Computed values

According to RPBE + harmonic transition-state theory on rescaled r²SCAN geometries and vibrations, interstitial P (P(i)) diffusion in AlNi3 (Pm-3m) (on the way P takes a site of Ni and pushes that atom out, under 1 bar each of PH3 and H2, as if the solution stayed dilute and no compound formed) (remark: not checked against measurements; run without spin, though r2SCAN would give the crystal moments) has a log10 permeability in atoms/(m·s) at 100 °C of -2.9 and a log10 permeability in atoms/(m·s) at 400 °C of 8.7.
At the r²SCAN+rVV10 level, an F atom (bonded to C; F-C 1.34 Å; one of 3 alike) of intact adsorbed hexafluoroacetylacetone (enol) on hydroxyl-covered monoclinic HfO2(001) with a bridging OH density of 7.6 × 10¹⁴ cm⁻² (coverage 0.95 per nm²) (remark: at best metastable, as a reacted form is lower) shows a height h above the top non-H atom of the adsorbate-free slab of 3.8 angstrom.